DFT results

a stack of two identically oriented GeI2 monolayers arranged as AbC AbC (site letters run upward through the stack, cations lowercase and anions uppercase) was studied in rev-vdW-DF2 (remark: not checked against measurements), where its interlayer C-mode frequency (rigid-layer approximation) equals 12.9 cm-1 and its interlayer breathing frequency ωLB in the rigid-layer model equals 24.3 cm-1.

a parallel bilayer of Bi2SeTe2 in AbCaB AbCaB stacking (site letters run upward through the stack, cations lowercase and anions uppercase) was studied in rev-vdW-DF2 (remark: not checked against measurements), where its interlayer C-mode frequency (rigid-layer approximation) equals 8.7 cm-1 and its interlayer breathing frequency ωLB in the rigid-layer model equals 18.2 cm-1.

Within rev-vdW-DF2, an AbbA BaaB Ga2SeTe homobilayer of GaSe-type layers, sequence Se-Ga-Ga-Te / Te-Ga-Ga-Se from the bottom up (site letters run upward through the stack, cations lowercase and anions uppercase) (remark: not checked against measurements) is found to have an interlayer C-mode frequency (rigid-layer approximation) of 13.1 cm-1 and an interlayer breathing frequency ωLB in the rigid-layer model of 23.7 cm-1.

ZnBr2 (CdI2 type) on ZrSe2 as a parallel bilayer in the laterally shifted AbC BcA stacking (atomic planes listed from the bottom, A/B/C for anions, layers strained to share one in-plane unit cell) was studied in r²SCAN+rVV10 (remark: not checked against measurements; rough, as the fitted sliding curve is poor), where its interlayer C-mode frequency (rigid-layer approximation) equals 12.2 cm-1.

a bilayer of HfSSe (S-Hf-Se from the bottom) on HfSSe (Se-Hf-S from the bottom) in AcB AcB stacking (sites lettered from the bottom, anions in capitals) was studied in optB86b-vdW (remark: not checked against measurements), where its interlayer C-mode frequency (rigid-layer approximation) equals 15.1 cm-1 and its interlayer breathing frequency ωLB in the rigid-layer model equals 29.8 cm-1.